Calculated properties

1. yttrium indium oxide (P6_3cm): AMSET (on r2SCAN's bands) mobility of holes in the photodiode 7.7 cm²/(V s)
2. KSb2Se4 (P-1), wavelength: 780, thickness: 2500, diameter: 30, bias: 5, gap: HSE06, bands: semilocal, hole mobility: 5, permittivity: 16: a device simulation on DFT inputs (remark: with an input set by hand) mobility of holes in the photodiode 5.0 cm²/(V s)
3. PdTeI2 (P-1), wavelength: 850, thickness: 800, diameter: 10, bias: 2.8, gap: HSE06, bands: hse06, hole mobility: 4.9: a device simulation on DFT inputs (remark: with an input set by hand) mobility of holes in the photodiode 4.9 cm²/(V s)
4. HfSi2O6 (C2/c), wavelength: 248, thickness: 2000, diameter: 80, bias: 5, gap: HSE06, bands: semilocal, hole mobility: 29: a device simulation on DFT inputs (remark: with an input set by hand) mobility of holes in the photodiode 29.0 cm²/(V s)